Simulation summary

* gas-phase dissociative ionization e⁻ + Ta(NtBu)(OH)2 → Ta(OH)2 + NtBu⁺ (rearranged) + 2 e⁻: B2GP-PLYP-D3(BJ)//ωB97X-D3(BJ) (remark: not checked against measurements; a ground state's spin is unsure; spin-contaminated) thermodynamic threshold (T = 0 K) 12.01 eV